## a-InGaZnO4 obtained at a quenching rate of 270 K ps⁻¹, Zn atom (bonded to 4 O; to 5 O without the defect; 2.35 Å from the defect) at an O vacancy (charge 0; the missing O was bonded to 1 In and 3 Zn; nearest metals In at 1.4 Å, Zn at 1.7 Å, Zn at 2.1 Å, Zn at 2.4 Å and Ga at 3.7 Å)
HSE06 on r²SCAN geometries results
remark: such values missed their lab check; a learned potential made the glass
⁶⁷Zn quadrupolar coupling constant C_Q: 32.6 MHz

## amorphous InZnO_x (In/Zn = 1/3), Zn atom (bonded to 4 O; 3.94 Å from the defect) at an O vacancy holding one H (charge -1; as H on metal; the missing O was bonded to 1 In and 3 Zn; nearest metals In at 1.4 Å, Zn at 1.8 Å, Zn at 2.1 Å, Zn at 2.7 Å and Zn at 3.3 Å)
r2SCAN results
remark: such values missed their lab check; a learned potential made the glass; it may ionize in a larger cell; metals trap two of the electrons, and in HSE06 such forms are almost never as stable as charge +1
⁶⁷Zn quadrupolar coupling constant C_Q: 16.2 MHz
electric-field-gradient (EFG) asymmetry η: 0.40